## SnTe, sheet
PBEsol results
remark: without LO-TO splitting
highest-frequency Γ mode without LO–TO splitting: 160 cm⁻¹

## Co4GeSi3 in R3, no. 146, [0001]–[11-20] shear strain: +0.75%
PBEsol results
elastic strain energy: 0.221 meV atom⁻¹
τ_shear: 0.863 GPa